Computed values

Formula & Space group & Case & Functional & Result \\
\hline
Mg3FeInN4 & P2/m & - & r2SCAN & net magnetization 0.00 μB/atom \\
Co13Ga3 & Amm2 & - & r2SCAN & crystal density 8.92 g/cm3; E_hull (compound itself excluded from the hull) 49 meV atom⁻¹; atomisation energy per atom 4.39 eV atom⁻¹; DOS(E_F) 0.46 per eV per atom \\
HfTaN3 & Ibca & - & r2SCAN & heat of formation -1.58 eV atom⁻¹ \\
ReSi3 & Pm-3n & no spin & r2SCAN & crystal density 8.48 g/cm3; atomisation energy per atom 5.22 eV atom⁻¹; DOS(E_F) 0.296 per eV per atom \\